DFT results

At the DFT (r2SCAN) level, monoclinic InGa3Ge2S2 [Pc] shows a crystallographic density Dx of 4.73 g/cm^3, a formation energy with respect to competing phases of 27 meV per atom and a cohesive energy of the solid of 3.42 eV atom⁻¹.
At the the study of doping limits (r2SCAN, against HSE06's band edges) level, orthorhombic Ca15OsO16 (calcium osmium oxide) [Cmmm] shows an n-type Fermi-level limit below EC of 3.67 eV and a p-type doping limit relative to the valence band maximum of -0.63 eV.
According to DFT (r2SCAN), hexagonal Ga2Nb5N4 (gallium niobium nitride) [P-6m2] has an enthalpy of formation of -1.00 eV atom⁻¹.
According to DFT (r2SCAN), cubic TcP (technetium phosphide) [P213] (non-spin-polarized) has an average volume per atom of 13.8 Å^3/atom.
According to hybrid DFT (HSE06), Ac2GaN3 [Cmc21] has a theoretical E_gap of 1.22 eV.
At the DFT (r2SCAN) level, tetragonal MgGeN2 (magnesium germanium nitride) [I-42d] shows a crystallographic density Dx of 4.43 g/cm^3, a formation energy with respect to competing phases of 27 meV per atom and a cohesive energy of the solid of 4.50 eV atom⁻¹. As measured, MgGeN2 (Pna21) has a density of 4.41 g/cm³ (X-ray density, X-ray powder diffraction).
According to r2SCAN+rVV10, tetragonal CuBSe2 [P-4m2] has a crystallographic density Dx of 5.74 g/cm^3, a formation energy with respect to competing phases of 133 meV per atom and a cohesive energy of the solid of 4.05 eV atom⁻¹.
At the r2SCAN, harmonic level, Heusler Pd2TiAl shows a lowest optical phonon frequency ω_opt(Γ) in r2SCAN (< 0 if imaginary) of 71 cm⁻¹, a highest zone-centre mode frequency from r²SCAN, neglecting LO–TO splitting of 272 cm⁻¹, a r2SCAN frequency of the softest cell-doubling mode (imaginary shown as negative) of 43 cm⁻¹, a largest-magnitude imaginary frequency in the r2SCAN phonon spectrum (shown as negative, 0 if none) of -29 cm⁻¹ and a highest r2SCAN phonon frequency of 309 cm⁻¹.
At the hybrid DFT (HSE06) level, tetragonal SiSe2 (silicon(IV) selenide) [I-42d] shows a theoretical smallest direct gap of 3.78 eV, a theoretical band gap including spin-orbit coupling of 3.74 eV, a crystallographic density Dx of 1.24 g/cm^3 and a formation energy with respect to competing phases of 8 meV per atom. Experiment gives SiSe2 (phase not stated) a band gap of 2.4 eV and a density of 3.665 g/cm³.
At the DFT (r2SCAN) level, the (111) surface of Rb8AuMo8Sb7O48 [C2] (remark: may be polar) shows a surface formation energy of 0.76 J m⁻².
According to DFT (r2SCAN), cubic Y2Ir6B (yttrium iridium boride) [Fm-3m] has an average volume per atom of 15.3 Å^3/atom.
According to PBEsol, at the ground state's structure, orthorhombic CaLu2O4 (calcium lutetium oxide) [Pnma] (site: Lu) has an estimated energy separation from the Ce³⁺ 5d state to the conduction band minimum of 0.53 eV.
According to DFT (r2SCAN), KTaN2 [R3] has a compression modulus of 30 GPa.
According to DFT (r2SCAN), the (116) surface of Zn3In3As4Te2 [P-4m2] has a r2SCAN molecular adsorption energy of H2O of -0.76 eV.
According to r2SCAN+rVV10, the (100) surface of cubic AmTe (americium monotelluride) [Fm-3m] has a surface formation energy of 0.57 J m⁻².
At the r2SCANh level, orthorhombic KNaCu2TeS [Pmmn] shows a theoretical E_gap of 2.30 eV.
According to DFT (r2SCAN), cubic Zr4ON3 [Pm-3m] has an average volume per atom of 12.0 Å^3/atom.
According to DFT (r2SCAN), the neutral Pd vacancy in tetragonal intermetallic HfPd2Ag [I4/mmm] has a vacancy-induced change in total magnetic moment of 0.00 μ_B.
According to hybrid DFT (HSE06), monoclinic GdAcUO6 (gadolinium actinium uranium oxide) [P21/m] has a theoretical smallest direct gap of 3.33 eV.
At the DFT (r2SCAN) level, the (11-20) surface of Lu6Pt7Cu [R-3] shows a work function Φ of 3.76 eV.
At the r2SCAN+rVV10 level, the (010) surface of AgCdZnTe3 [C2/m] shows a work function Φ of 5.15 eV.
According to the study of doping limits (r2SCAN+rVV10, against HSE06's band edges), rhombohedral ordered Mg0.8Zn0.2Se [R3m] has an n-type Fermi-level limit below EC of -0.16 eV.
At the PBEsol ΔSCF level, BaGd4Si3O13 [P63] (site: Gd2) shows a Stokes shift energy of trivalent cerium of 0.40 eV.
According to DFT (r2SCAN), a (116)-oriented tetragonal TiW2MnFe5Al3 surface [I-4m2] (non-spin-polarized) has a surface formation energy of 3.24 J m⁻².
At the r2SCAN+U+rVV10 level, CrOF [Pmmn] shows a theoretical E_gap of 2.44 eV.
At the r2SCAN+rVV10 level, CsScO2 [P4/nmm] shows a theoretical E_gap of 3.97 eV.
At the r2SCAN+rVV10, against HSE06's band edges level, interstitial H in Sn3As2Te2S4 [R-3m] shows an E_f(H_i⁺, EF = E_VBM) of 1.40 eV.
According to DFT (r2SCAN), the (210) surface of Mg3Ni2 [P4132] (no spin) has a work function Φ of 3.47 eV.
At the the study of adsorption in HSE06+D4 (starting from r2SCAN's structures) level, the (0001) surface of rhombohedral Hf2In2C (hafnium indium carbide) [R-3m] shows a H adsorption energy (HSE06+D4) of 0.21 eV.
According to DFT (r2SCAN), the (120) surface of Ga2SiSe [Pna21] has a surface formation energy of 0.64 J m⁻².
At the BEEF-vdW level, pyrochlore gadolinium hafnate shows a crystallographic density Dx of 8.62 g/cm^3.
According to DFT (r2SCAN), a neutral O vacancy in MgZnO2 [Pmc21] (O-rich) has a ΔEf of 5.14 eV.